Li2La2Ti3S10 (I4/mmm), at 4 GPa by DFT (PBEsol) (remark: doubtful) -> density of states N(E) averaged over approximately E_F ± 0.4 eV 0.131 states/eV per atom
Mo4AlSe8 (F-43m, cubic) by DFT (r2SCAN) -> density of states N(E) averaged over approximately E_F ± 0.4 eV 0.352 states/eV per atom, spin polarization ratio near the Fermi energy -46.58 %, maximum local spin moment 0.239 μ_B
Sn4Ta4C5Ge3 (P3m1) by rev-vdW-DF2 -> density of states N(E) averaged over approximately E_F ± 0.4 eV 0.553 states/eV per atom
AgS (I4_1/acd, tetragonal) by RPBE (remark: doubtful) -> density of states N(E) averaged over approximately E_F ± 0.4 eV 0.415 states/eV per atom
Ge2InSbTe5 (P-3m1, trigonal), P-3m1 ordered phase, 33% dissimilar pairs by DFT (PBEsol) -> density of states N(E) averaged over approximately E_F ± 0.4 eV 0.342 states/eV per atom
Ni7AuIn4 (P-6m2, hexagonal), under 8 GPa pressure by DFT (LDA) -> density of states N(E) averaged over approximately E_F ± 0.4 eV 0.632 states/eV per atom
ordered W0.5Mo0.5Te2 (P2_1/m, monoclinic), uniaxial ε_[100] = +4.5%, ε_⊥ = 0 by DFT (PBEsol) -> density of states N(E) averaged over approximately E_F ± 0.4 eV 0.385 states/eV per atom
Co2Ni3Si10 (Immm, orthorhombic), +1.5% [100] uniaxial strain by DFT (PBEsol) (remark: doubtful: the average over energy may be far from the value at the Fermi level itself, and can even change the other way) -> density of states N(E) averaged over approximately E_F ± 0.4 eV 0.175 states/eV per atom
TaRuN2 (P-6, hexagonal), under 3 GPa pressure by DFT (PBE) -> density of states N(E) averaged over approximately E_F ± 0.4 eV 0.644 states/eV per atom
Ti2ZrMoS8 (C2/m, monoclinic) by DFT (PBEsol) -> density of states N(E) averaged over approximately E_F ± 0.4 eV 0.403 states/eV per atom
ordered Hf0.125Ti0.875N (P2/m, monoclinic) by revPBE -> density of states N(E) averaged over approximately E_F ± 0.4 eV 0.403 states/eV per atom
Sc5Pb3 (P63/mcm) by DFT (PBE) -> density of states N(E) averaged over approximately E_F ± 0.4 eV 0.781 states/eV per atom